First-principles data

Calculations on amorphous Ti62Hf30Ta8 oxide with r2SCAN+rVV10 (remark: a learned potential made the glass; this method failed its lab check; its conductivities tend to be low) yield a Allen-Feldman thermal conductivity at 300 K of 0.936 W/(m K) and a thermal diffusivity at 300 K of 0.367 mm²/s.